Compound & Space group & Method & Remark & Mixing enthalpy with respect to Fd$\bar{3}$m Mg$_{2}$SnO$_{4}$ and Fd$\bar{3}$m Mg$_{2}$SiO$_{4}$ [meV per atom] \\
\hline
Mg$_{4}$SnSiO$_{8}$ & F$\bar{4}$3m & RPBE & doubtful: it includes the strain energy of another functional's geometry & 28.75 \\